* YHOSe in P21/m: DFT-LDA computed energy band gap 1.90 eV
* SnGe6S3Te4 in Cm: DFT-LDA ΔH_f -0.16 eV/atom
* Ti2AlC in R-3m, under biaxial strain of -1% in the (11-20) plane: PBEsol+DMFT highest long-lived on-site d-electron moment in the paramagnetic (PM) phase 0.039 Bohr magnetons, max. instantaneous d moment 1.550 Bohr magnetons, ratio of the quasiparticle effective mass to the band mass 1.097
* LaCd2 in P6/mmm: RPA@r2SCAN (remark: doubtful: it includes the strain energy of another functional's geometry) ΔH_f -0.39 eV/atom